Computed values

crystal; case; method; remark; result
Σ77 (8-23)[11-2] symmetric tilt grain boundary in CsCl-type RhAl; -; LAK + Landauer transport; the same calculation in r2SCAN missed its lab check on pure metals' clean boundaries; "specific resistance 3.05 fΩ m²; mean electron reflection probability 56.6 %; Landauer conductance per area 0.1855 ×10¹⁵ S/m²"
Hf0.5Zr0.5O2:Ge (Pca2₁, Ge on 6.25% of cation sites); (001) film at +1% biaxial strain, one quasi-random Hf15Zr15Ge2O64 cell; r²SCAN+rVV10; not checked against measurements; "lattice constant a 5.330 Å; lattice constant b 5.068 Å; lattice constant c 5.023 Å"